Calculated properties

Q: What does ωB97M-V//ωB97X-D3(BJ) give for gaseous RuCl3Br⁻ (quartet, anion of: bromotrichlororuthenium)?
A: The electronic energy of the sextet relative to the quartet is 0.20 eV and the electronic energy of the doublet relative to the quartet is 0.35 eV.

Q: What does B2GP-PLYP-D3(BJ)//ωB97X-D3(BJ) give for gaseous RuBr2⁺ (quartet, cation of: ruthenium dibromide) (remark: a ground state's spin is unsure)?
A: The electronic energy of the sextet relative to the quartet is 0.02 eV.

Q: What does B2GP-PLYP-D3(BJ)//ωB97X-D3(BJ) give for gaseous FeOF2⁺ (quartet, cation of: difluorooxoiron) (remark: a ground state's spin is unsure)?
A: The electronic energy of the sextet relative to the quartet is -0.66 eV.

Q: What does B2GP-PLYP-D3(BJ)//ωB97X-D3(BJ) give for gaseous Mo(CNMe)⁻ (quartet, anion of: (methyl isocyanide)molybdenum)?
A: The electronic energy of the sextet relative to the quartet is 0.25 eV.